{"formula": "La2LiCuZn4", "sg": "Amm2", "xc": "PET-MAD-S 1.6 (machine-learned potential)", "remark": "without LO-TO splitting", "ω_max(Γ) [1/cm]": 385}
{"formula": "Nb2SnS3Se3", "sg": "P3m1", "xc": "optB88-vdW", "DOS near E_F (about ±0.2 eV) [states/eV per atom]": 0.500}
{"formula": "WAs2", "sg": "C2/m", "case": "under uniaxial strain of +1% in the [010] direction", "xc": "hybrid DFT (HSE06)", "volume [Å³ per atom]": 16.8}
{"formula": "9R-BaSiO3", "xc": "M05-2X", "computed minimum direct band gap [eV]": 9.399}